First-principles data

At the DFT (LDA) level, the (001) surface of ZrCuGe (Pnma) (14.6 Å film) shows a WF of 3.70 eV.
According to DFT-r2SCAN, Cd incorporated on the Ga sublattice in chalcopyrite AgGaS2 (1 in 8) (remark: doubtful: the moment doesn't fit the electron count, so bands are partly filled on this k-mesh) has a net spin magnetic moment per cell of 0.889 μ_B and a largest atomic spin magnetic moment of 0.042 μ_B.
At the optPBE-vdW level, a neutral Br interstitial in CsYCdBr6 (P312) (27-atom cell) shows a calculated max. energy gap near EF of 2.285 eV and a calculated E_LUMO − E_HOMO of 0.613 eV.
At the DFT-r2SCAN level, a neutral vacant Zn site in SrZn2F6 (C2/m) (36-atom cell, from the pure elements) shows a formation enthalpy of 8.24 eV.
According to DFT-PBEsol, As substituting for S (site 5 of 8) in HgZn3S4 (Pm) (1 in 16) (remark: doubtful) has a calculated max. energy gap near EF of 0.618 eV.
According to DFT-PBEsol, Mn4BeSn7 (Imm2) (far pair) (remark: doubtful) has a net spin magnetic moment per cell of 16.75 μ_B.
According to DFT-HSE06, a neutral vacant Ca site in Sr2CaIn2As4 (P-1) (36-atom cell) (remark: doubtful: the cell's symmetry or starting geometry may have kept it from a lower structure) has a calculated max. energy gap near EF of 0.594 eV and a calculated E_LUMO − E_HOMO of 0.000 eV.
According to r2SCAN+rVV10, a neutral C vacancy (site 1 of 2) in MoCrC2 (P-3m1) (32-atom cell) has a N(E) within ~0.4 eV of EF of 0.505 states/eV per atom.
According to DFT-PBEsol, a neutral Sn interstitial in Sr2PdNi3Sn4 (P-4m2) (30-atom cell, from the pure elements) (remark: doubtful) has a formation enthalpy of 1.57 eV.
At the WC level, SrLaCuSe3(010) (P2_1/m) (10.3 Å film) (remark: doubtful: it includes the strain energy of another functional's geometry) shows a surface energy of 0.73 J/m^2.
According to DFT (LDA), TiSiO4(001) (P-42_1m) (5.7 Å film) has an ionization potential of 7.86 eV.
At the WC level, Cs4TeHI (I4mm) shows a calculated band gap of 2.23 eV.
At the r2SCAN+rVV10 level, Sc2FeC2 (C2/m) shows a net magnetic moment μ of 0.32 μ_B/atom.
At the SevenNet-0 (machine-learned potential) level, NiAu2Zn3 (P4/mmm) (remark: doubtful: it relaxed to a cell whose proportions differ from the given one's by over 8%) shows a Hill-averaged shear modulus GH of 6.19 GPa, an E_Hill of 18.26 GPa, an elastic modulus C11 of 127.5 GPa, an elastic modulus C12 of 116.7 GPa, an elastic modulus C13 of 118.1 GPa and an elastic modulus C33 of 131.2 GPa.
At the DFT (LDA) level, a thin film exposing the (110) face of Ir2Co2NiAl5 (about 8 Å thick ({101} on the underlying tetragonal axes), with Pt for the outermost Al) shows a net magnetic moment μ of 0.11 μ_B/atom.
According to SG4, AgCuTeO(100) (P4/nmm) (5.6 Å film) has a surface energy of 0.45 J/m^2.